Computed values

Q: What does GW (G0W0@PBE) give for PtS [P42/mmc] (+2% biaxial strain in the (001) plane)?
A: The calculated electronic band gap is 1.25 eV.
When unstrained PtS (P42/mmc) is measured, the band gap is 0.64 eV (thermal gap).

Q: What does DFT (r2SCAN) give for W3CP2 [R32]?
A: The calculated electronic band gap is 0.00 eV.

Q: What does HSE06@PBE give for MgZnO2 [Pm] ((010) biaxial strain, ε = +2%)?
A: The calculated electronic band gap is 3.27 eV.
Experimentally, Mg0.5Zn0.5O (alloy) has a band gap of 4.5 eV (film, metastable solid solution).

Task: estimate the DFT (PBE) result for TaNb2C3 [Cm].
Answer: calculated electronic band gap 0.00 eV

Q: What does DFT (PBE) give for ZrTaTi2Si4 [Pmm2]?
A: The calculated electronic band gap is 0.00 eV.

Task: estimate the DFT (PBE) result for KLaZr2O6 [Amm2].
Answer: calculated electronic band gap 3.27 eV

Task: estimate the GW (G0W0@PBE) result for InGaAlP3 [P3m1] (+3% biaxial strain in the (0001) plane, other dimensions held).
Answer: calculated electronic band gap 1.56 eV

Task: estimate the DFT (LDA) result for a sheet of Sc2Se2Te (on the lattice of Ga2Se2Te).
Answer: calculated electronic band gap 0.28 eV